According to OFR2, Li2CaMgBr6 in R3 has a theoretical Eg of 4.72 eV.
According to r2SCAN, the (100) facet of K5H4F in Immm (thickness t = 5.9 Å) has a theoretical minimum direct band gap of 3.232 eV.
At the HSE06 level, neutral antisite Sc on the In sublattice (site 1 of 2) in NaScIn2Cl6 in R3 (30-atom host supercell) shows a theoretical widest band gap in the vicinity of the Fermi level of 1.664 eV and a theoretical highest occupied to lowest unoccupied eigenvalue gap of 0.065 eV.
At the PBEsol level, Mg4TiPt5 in P4/mmm shows a bulk modulus of 141 GPa.